First-principles data

HISS run on Ag2CdGeSe3Te (0 1 0) [Cm], 4.2 Å thick layer finished: electron affinity = 3.66 eV